crystal & symmetry & theory & electron DOS effective mass [m₀] & effective conduction band density of states (300 K) [cm^-3] & spacing of the two lowest CBs [eV] & effective mass of holes [m₀] & hole DOS effective mass [m₀] & N_V (300 K) [cm^-3] \\
\hline
TaRb₃Te₂Se₂ & Fmm2 & r2SCAN+rVV10 & 1.1 & 2.9e+19 & 0.14 & 1.1 & 1.2 & 3.3e+19 \\